## MgAl2O4 spinel (Fd-3m), Y substituting for Mg, 1 in 8
revM11 results
remark: doubtful
net spin moment of the cell: 0.000 μB
largest spin moment on one atom: 0.000 μB

## Al4BGaN6 (P3, no. 143), C atom occupying a N lattice site (site 1 of 4), 1 out of 18
PBEsol+SOC results
net spin moment of the cell: 0.998 μB
largest spin moment on one atom: 0.299 μB
largest orbital moment on one atom, in size: 0.002 μB

## Cl4Cs2F2Se (I4/mmm, no. 139), Sb atom occupying a Se lattice site, 1 out of 4
DFT-PBEsol results
net spin moment of the cell: 1 μB
largest spin moment on one atom: 0.166 μB

## Ag3Bi2CsRb2 (R-3m, no. 166), Pt atom occupying an Ag lattice site, 1 out of 12
DFT-PBEsol results
net spin moment of the cell: 0.926 μB
largest spin moment on one atom: 0.217 μB

## KLi3O12Ta4 (Im-3, no. 204), Ge atom occupying a Ta lattice site, 1 out of 8
DFT-PBEsol results
net spin moment of the cell: 0.999 μB
largest spin moment on one atom: 0.095 μB

## MgMnPd14 (P4/mmm, no. 123), neutral missing Pd atom (site 4 of 5), 32-atom supercell
OFR2 results
remark: doubtful
net spin moment of the cell: 11.13 μB

## akimotoite (MgO3Si) (R-3, no. 148), Br atom occupying an O lattice site, with 16.7% bromine
DFT (r2SCAN) results
net spin moment of the cell: 1 μB
largest spin moment on one atom: 0.126 μB

## MgO8Si2Zn3 (C2, no. 5), neutral missing Zn atom (site 2 of 2), 28-atom supercell
mTASK results
net spin moment of the cell: 2 μB
largest spin moment on one atom: 0.335 μB

## Ge2O8SiSn (P2/m, no. 10), neutral missing Si atom, 48-atom supercell
DFT-PBEsol results
remark: doubtful: the moment doesn't fit the electron count, so bands are partly filled on this k-mesh
net spin moment of the cell: 3.889 μB
largest spin moment on one atom: 0.461 μB

## GeMnO5Y (P-1, no. 2), Sb atom occupying a Ge lattice site, 1 out of 4
DFT (r2SCAN) results
net spin moment of the cell: 1 μB
largest spin moment on one atom: 4.230 μB

## Mn3Ga (P21/m), Ge substituting for Ga, 1 in 8
DFT-PBEsol results
remark: doubtful: the cells may be in different spin or electronic states, so their differences needn't come from the stated change
net spin moment of the cell: 9.773 μB

## Mg2O7V2 (C2/m, no. 12), neutral missing O atom (4-fold site), 33-atom supercell
DFT (LDA) results
net spin moment of the cell: 2 μB
largest spin moment on one atom: 0.893 μB

## wolframite InO4Ta (P2/c, no. 13), Ni atom occupying a Ta lattice site, 1 out of 4
GAM results
net spin moment of the cell: 1 μB
largest spin moment on one atom: 0.340 μB

## Ba6Ni5O15 (R32, no. 155), Ca atom occupying a Ba lattice site (8-fold site), 1 out of 6
DFT (r2SCAN) results
net spin moment of the cell: 2.001 μB
largest spin moment on one atom: 1.616 μB

## AtTl (Fm-3m, no. 225), neutral Tl antisite on the At site, 32-atom supercell
DFT (r2SCAN) results
net spin moment of the cell: 2 μB

## OII-HfO2, Mn atom occupying a Hf lattice site, 1 out of 8
DFT (r2SCAN) results
net spin moment of the cell: 3 μB

## InFeB2O6 (R-3), Hg substituting for In, 1 in 7
DFT (r2SCAN) results
remark: not the ground state
net spin moment of the cell: 34 μB
largest spin moment on one atom: 4.135 μB

## S3Se3Te2Zn8 (P3m1, no. 156), neutral missing Zn atom (site 4 of 8), 48-atom supercell
DFT-PBEsol results
remark: doubtful
net spin moment of the cell: 0.464 μB
largest spin moment on one atom: 0.030 μB

## HfO6Sr2Ti (C2/m, no. 12), In atom occupying a Ti lattice site, 1 out of 4
r2SCAN+D3(BJ)-ATM results
net spin moment of the cell: 1 μB
largest spin moment on one atom: 0.112 μB

## CuHfInSe3 (Cmcm, no. 63), neutral Cu antisite on the Hf site, 36-atom supercell
DFT (r2SCAN) results
remark: doubtful: the moment doesn't fit the electron count, so bands are partly filled on this k-mesh
net spin moment of the cell: 0.643 μB
largest spin moment on one atom: 0.160 μB

## MgV4O10 (Amm2), W substituting for V (9-fold site), 1 in 12
HISS results
net spin moment of the cell: 7 μB
largest spin moment on one atom: 0.775 μB

## AgO5Se2 (P-1, no. 2), Cu atom occupying an Ag lattice site, 1 out of 4
r2SCAN+D3(BJ) results
net spin moment of the cell: 0.000 μB
largest spin moment on one atom: 0.615 μB

## Ag3C6CdKN6 (P312, no. 149), neutral H interstitial defect, 34-atom supercell
DFT (LDA) results
net spin moment of the cell: 1.001 μB
largest spin moment on one atom: 0.297 μB

## GaGeNaS4 (I-4, no. 82), Fe atom occupying a Ge lattice site, 1 out of 4
rSCAN results
net spin moment of the cell: 4 μB
largest spin moment on one atom: 3.157 μB